First-principles data

* diamond cubic Si [Fd-3m], interstitial Os, charge -1, spin 1/2, about D2d symmetry: PBEsol on HSE06 geometries net spin magnetization summed over all Os sites 0.25 electrons, net spin magnetization summed over all Si sites 0.75 electrons
* amorphous SiO2 (densified), reaction Si-O + HF → Si-F + H-O of one molecule with one Si-O bond, representative scissile bond of 1.62 Å, attacked Si center 4-fold coordinated by O, departing O 2-fold by Si with a bond angle of 139°: transition-state theory on r2SCAN+rVV10 (remark: not checked against measurements; the glass is a bond-switching model; rough, as the saddle's unstable mode wasn't resolved; the attacked bond doesn't fully break; no tunnelling or back reaction) base-10 logarithm of the ZPE-inclusive rate prefactor in s⁻¹ at 900 °C 12.3
* substitutional N at the O site in low-density amorphous InGaZnO4 (ρ = 4.75 g/cm³), on O site, pre-defect bond distances to Zn/In/In = 2.06/2.07/2.09 Å, E_C − E_F = 0, w.r.t. ½N2 and ½O2: HISS (remark: a learned potential made the glass; not checked against measurements, and a related check on crystals missed; one site in one model) E^f (q = +1) 5.85 eV, E^f (q = -1) 3.42 eV
* the aqueous reaction HCl + Zn(OH)(OGa(OH)2(H2O))(H2O)2 → GaCl(OH)2(H2O) + Zn(OH)2(H2O)2, undissociated molecules at 1 mol/L in pure water, no explicit solvent: DLPNO-CCSD(T)/CBS//B3LYP-D4 plus ωB97M-V/SMD solvation (remark: checked against only a few measurements) reaction Gibbs energy Δ_rG at 25 °C -3.3 kJ/mol
* InN [P6_3mc, #186], Fe_In at the inversion domain boundary with the IDB* structure on the (10-10) plane, defect charge of 0: DFT-r2SCAN Bader charge of Fe at the site nearest the fault plane 1.53 e, d_NN(Fe), site closest to fault plane 1.994 Å, QTAIM charge of Fe at a site remote from the fault 1.54 e, Fe nearest-neighbour distance far from the fault plane 1.995 Å, relaxation volume far from the fault -8.6 Å^3
* regular Hf-O bonding site near the all-amorphous interface of HfO2 on InGa3Zn2O8, 3.0 Å into the amorphous HfO2 from interface 1, total charge 0, reaction: Hf-O + H2O → Hf-OH + H-O: r2SCAN+rVV10 (remark: one path at one site in one model; a route with other bond changes is lower; may include a change elsewhere in the stack; the products have a lower arrangement; not checked against measurements) reverse reaction barrier 0.79 eV
* amorphous In-Ga-Zn oxide (In:Ga:Zn = 1:3:2), O atom (bonded to 2 Ga and 1 Zn at 1.85 to 1.92 Å) (the highest in coupling of 3 such), defect-free, quenched sample 7: LAK on r2SCAN geometries (remark: such values missed their lab check; a learned potential made the glass) nuclear quadrupole coupling constant C_Q of ¹⁷O 5.44 MHz
* polar orthorhombic (Pca21) HfO2 with Gd on 12.5% of the cation sites, Ge on 6.25% of the cation sites and compensating vacancies on 3.12% of the O sites, stress-free, one quasi-random Hf26Gd4Ge2O62 cell: DFT-r2SCAN mean strain-clamped static permittivity, electronic plus ionic 22.4, clamped static relative permittivity along a (long axis) 20.0, low-frequency dielectric constant along [010], clamped cell 23.7, clamped static relative permittivity along the polar axis c 23.5